First-principles data

Formula  System  Functional  Remark  Quadrupole coupling C_Q of ¹⁷O [MHz]
amorphous InGaZnO₄ quenched at 3 K/ps  O atom (bonded to 1 In, 1 Ga and 1 Zn at 1.83 to 2.06 Å), defect-free, quenched sample 5  LAK on r²SCAN geometries  such values missed their lab check; a learned potential made the glass  4.63